Simulation summary

monoclinic LaOsO4 (P2/c)
functional: r2SCAN meta-GGA
maximum atomic magnetic moment μ_max: 1.11 μB
magnetization: 0.00 T
E(lowest non-FM order) − E(FM): -222 meV per magnetic atom